Simulation summary

Compound & Case & Method & Remark & Log10 of the forward rate constant in s⁻¹ (200 °C, per site at unit coverages) & Log10 of the forward rate constant in s⁻¹ (300 °C, per site at unit coverages) & Log10 of the forward rate constant in s⁻¹ (400 °C, per site at unit coverages) & Log10 of the backward rate constant in s⁻¹ (300 °C, per site at unit coverages) \\
\hline
reaction cymene* + O* → cyclo[C(C(CH3)2)CHCHC(CH3)CHCH]* + OH* on Ru(10-11) & cymene: p-cymene & harmonic transition-state theory on r2SCAN+rVV10//rev-vdW-DF2 & the same calculation in rev-vdW-DF2 missed its lab check on barriers; the barrier may be too low, as DFT didn't follow the whole path & -0.6 & 1.8 & 3.5 & 1.5 \\
surface reaction C$_2$H$_5$* + O* ⟶ CH$_3$CH* + OH* on the Mo(321) slab & - & harmonic transition-state theory on rev-vdW-DF2 & this method missed its lab check on barriers & 0.3 & 2.4 & 3.9 & 8.3 \\